Calculated properties

crystal & symmetry & system & functional & remark & result \\
\hline
TiRu & Imma & - & DFT-r2SCAN & - & DOS near EF (about ±0.2 eV) 0.723 states/eV per atom; average electron speed at the Fermi level 4.087 10⁵ m/s \\
C4Cl3CoO4Pb & R3 & on the lattice of C4Cl3CoO4Sn & HSE06+D3 & - & nearest-neighbor distance averaged over all atoms 1.585 angstrom; mean distance d_avg of the 4 nearest atoms from the Pb site 2.468 angstrom \\
TiZnCd2 & P4/mmm & - & HSE03 & - & cell volume per atom 18.3 Å3/atom \\
Zr2WTiTe8 & C2/m & -4.5% biaxial strain in the (100) plane, other dimensions held & MGGAC & - & DOS near EF (about ±0.4 eV) 0.486 states/eV per atom \\
Ru4Ni5 & I4/mmm & on the lattice of Ru4Ir5 & r²SCAN+rVV10 & - & DOS near EF (about ±0.2 eV) 1.210 states/eV per atom; spin polarization ratio near the Fermi energy -4.73 %; maximum local spin moment 0.886 Bohr magnetons \\
C22H24S4 & P-1 & - & r²SCAN+rVV10 & - & E_form -0.08 eV/atom \\
In3Al2P5 & P4/mmm & - & DFT-r2SCAN & - & cell volume per atom 20.5 Å3/atom \\
CaNb2Se6 & C2/m & - & DFT-r2SCAN & - & mass per unit volume 4.586 g cm⁻³; nearest-neighbor distance averaged over all atoms 2.491 angstrom; unit-cell edge length a 12.55 angstrom; cell length b 4.838 angstrom; c 9.235 angstrom; conventional unit-cell parameter β 115.4 deg \\
Ba3SrW2O6F8 & P1 & - & DFT-r2SCAN & doubtful & direction-averaged hole mass mh (harmonic mean) 2.799 mₑ \\
CuTe & P42/mnm & - & DFT-r2SCAN & - & DOS near EF (about ±0.2 eV) 0.823 states/eV per atom \\
NiB4 & R-3m & +0.8% biaxial strain in the (0001) plane & DFT-r2SCAN & - & DOS near EF (about ±0.2 eV) 0.163 states/eV per atom; strain energy per atom 1.257 meV atom⁻¹; average of the two in-plane principal stresses (tension taken as positive) 3.335 GPa \\
In3GaTeSe2S & Cm & Cm order with 0% unlike pairs & r²SCAN+D3(BJ) & - & ΔE relative to the Pm configuration 17.34 meV atom⁻¹ \\